DFT results

compound & system & theory & remark & ferroelectric modulation of the electron barrier height (polarisation away from minus towards the electrode) [eV] \\
\hline
W/o-Hf$_{0.5}$Zr$_{0.5}$O$_2$/W stack in short circuit ((001)-oriented Pca2_1 film, (110)-oriented metal) & 8 cation planes thick, ordered alloy, bcc W strained to fit the film, single domain, polarization counted from cubic fluorite, with Si in place of all the outermost cations at its top interface, at the bottom electrode & PBEsol with a finer k-mesh on r2SCAN+rVV10 geometries & the same calculation in r2SCAN+rVV10 missed its lab check; an interface reacted; includes any change in the interface's bonding & -0.51 \\